At the HSE06 hybrid DFT level, SiC [Iba2] shows a calculated energy gap of 3.30 eV. Experiment gives SiC (6H) a band gap of 3.0 eV (approximate value).